## BaTlBi in P3m1
r2SCAN shifted to the HSE06 gap + spin-orbit coupling results
calculated onset above band gap: 0.11 eV
onset of direct absorption at 10 per μm: 0.50 eV
direct absorption at 589 nm: 50 per μm
efficiency of an ideal solar cell 0.5 μm thick by direct absorption: 3.9 %

## AgHg₂RhF₈ in P2/m
r2SCAN+rVV10 shifted to the HSE06 gap results
calculated onset above band gap: 0.32 eV
onset of direct absorption at 10 per μm: 4.09 eV
direct absorption at 589 nm: 0.00 per μm
efficiency of an ideal solar cell 0.5 μm thick by direct absorption: 12.2 %

## InAsS₃ in Pnma
r2SCAN+rVV10 shifted to the HSE06 gap results
calculated onset above band gap: 0.23 eV
onset of direct absorption at 10 per μm: 2.50 eV
direct absorption at 589 nm: 4.8 per μm
efficiency of an ideal solar cell 0.5 μm thick by direct absorption: 22.1 %

## Co3Mn3Nb2O16 in P1
r2SCAN+U shifted to the HSE06 gap results
calculated onset above band gap: 0.11 eV
onset of direct absorption at 10 per μm: 3.17 eV
direct absorption at 589 nm: 0.00 per μm
efficiency of an ideal solar cell 0.5 μm thick by direct absorption: 8.7 %

## ordered LiTa₀.₅Nb₀.₅Se₂ in P-6m2
r2SCAN shifted to the HSE06 gap results
calculated onset above band gap: 0.70 eV
onset of direct absorption at 10 per μm: 1.77 eV
direct absorption at 589 nm: 25 per μm
efficiency of an ideal solar cell 0.5 μm thick by direct absorption: 14.6 %

## Na₂Ag₃OsO₆ in C2/m
r2SCAN shifted to the HSE06 gap results
calculated onset above band gap: 0.19 eV
onset of direct absorption at 10 per μm: 1.48 eV
direct absorption at 589 nm: 28 per μm
efficiency of an ideal solar cell 0.5 μm thick by direct absorption: 27.0 %

## Tl5Br4F in I4/mmm
r2SCAN+rVV10 shifted to the HSE06 gap results
calculated onset above band gap: 0.00 eV
onset of direct absorption at 10 per μm: 3.56 eV
direct absorption at 589 nm: 0.00 per μm
efficiency of an ideal solar cell 0.5 μm thick by direct absorption: 12.4 %

## InIrSe₃ in C2/m
r2SCAN+rVV10 shifted to the HSE06 gap results
calculated onset above band gap: 0.43 eV
onset of direct absorption at 10 per μm: 1.61 eV
direct absorption at 589 nm: 31 per μm
efficiency of an ideal solar cell 0.5 μm thick by direct absorption: 19.1 %

## NaZnO in C2/m
r2SCAN shifted to the HSE06 gap results
calculated onset above band gap: 0.00 eV
onset of direct absorption at 10 per μm: 3.21 eV
direct absorption at 589 nm: 5.1 per μm
efficiency of an ideal solar cell 0.5 μm thick by direct absorption: 30.3 %

## SrPaNb₂O₈ in I-4
r2SCAN shifted to the HSE06 gap results
calculated onset above band gap: 0.04 eV
onset of direct absorption at 10 per μm: 6.07 eV
direct absorption at 589 nm: 0.00 per μm
efficiency of an ideal solar cell 0.5 μm thick by direct absorption: 14.3 %

## CaCu2O4 in Pmna
r2SCAN shifted to the HSE06 gap results
calculated onset above band gap: 0.19 eV
onset of direct absorption at 10 per μm: 3.01 eV
direct absorption at 589 nm: 0.00 per μm
efficiency of an ideal solar cell 0.5 μm thick by direct absorption: 8.4 %

## alpha-BaZn2As2 in Pnma
r2SCAN shifted to the HSE06 gap results
calculated onset above band gap: 0.66 eV
onset of direct absorption at 10 per μm: 1.93 eV
direct absorption at 589 nm: 14 per μm
efficiency of an ideal solar cell 0.5 μm thick by direct absorption: 14.9 %